First-principles data

According to transition-state theory on r2SCAN+rVV10, the reaction Mo(C6H6)2 → Mo(C6H6)* + C6H6* on pristine Cu(111) (0.88 nm² cell, gas at 10 Pa) (remark: this method missed its lab check on sticking probabilities; a lower path may exist; crowded by its periodic images; with estimated vibrations) has a log10 of the forward prefactor in s⁻¹ at 250 °C, with the adsorbed state as the initial state of 13.1 and a log10(k/s⁻¹) from the adsorbed state at 250 °C of 0.2. At the transition-state theory on r2SCAN+rVV10 level, the reaction [C6H4N3]* + Hf(NMe2)4 → NMe2* + [C6H4N3]Hf(NMe2)3* (Hf(NMe2)4 = tetrakis(dimethylamido)hafnium) at a full inhibitor layer of benzotriazole (bound by benzotriazole + OH* → C6H4N3* + H2O; 4.2 per nm²) on a-HfO2 with a surface OH coverage of 6.7 per nm² (1.19 nm² cell, gas at 10 Pa) (remark: not checked against measurements; from a constrained structure, not a true saddle; one patch of a glass that a learned potential made; with estimated vibrations) shows a log10 of the forward prefactor in s⁻¹ at 250 °C, with the adsorbed state as the initial state of 7.5 and a log10(k/s⁻¹) from the adsorbed state at 250 °C of -16.6. At the transition-state theory on r2SCAN+rVV10 level, the reaction Hf(NMe2)4 → Hf(NMe2)3* + NMe2* (Hf(NMe2)4 = tetrakis(dimethylamido)hafnium) at a full inhibitor layer of pentanenitrile (bound by BuCN → C5H8N* + ½ H2; 2.5 per nm²) on pristine Ru(0001) (1.57 nm² cell, gas at 10 Pa) (remark: not checked against measurements; an unconfirmed saddle; the inhibitors move aside, over an unknown barrier; with estimated vibrations) shows a log10 of the forward prefactor in s⁻¹ at 250 °C, with the adsorbed state as the initial state of 8.6 and a log10(k/s⁻¹) from the adsorbed state at 250 °C of -3.2. At the transition-state theory on r2SCAN+rVV10 level, the reaction Si(OH)(OtBu)3 → Si(OH)(OtBu)2* + OtBu* (Si(OH)(OtBu)3 = tris(tert-butoxy)(hydroxy)silane) at a full inhibitor layer of (dimethylamino)trimethylsilane (bound by SiMe3(NMe2) → SiC5H14N* + ½ H2; 2.0 per nm²), less one molecule per cell, on pristine W(110) (1.48 nm² cell, gas at 10 Pa) (remark: not checked against measurements; an unconfirmed saddle; with estimated vibrations) shows a log10 of the forward prefactor in s⁻¹ at 250 °C, with the adsorbed state as the initial state of 11.5 and a log10(k/s⁻¹) from the adsorbed state at 250 °C of -8.1. At the transition-state theory on r2SCAN+rVV10 level, the reaction [C5H4N]* + MoO2Cl2 → Cl* + [C5H4N]MoO2Cl* at a full inhibitor layer of pyridine (bound by pyridine → C5H4N* + ½ H2; 4.5 per nm²) on bare TiN(100) (1.78 nm² cell, gas at 10 Pa) (remark: not checked against measurements; from a constrained structure, not a true saddle; the adsorbed precursor is ionized, so this holds only at about one per cell; the top may be a constrained point on the way into the layer; with estimated vibrations) shows a log10 of the forward prefactor in s⁻¹ at 400 °C, with the adsorbed state as the initial state of 10.5 and a log10(k/s⁻¹) from the adsorbed state at 400 °C of -4.8.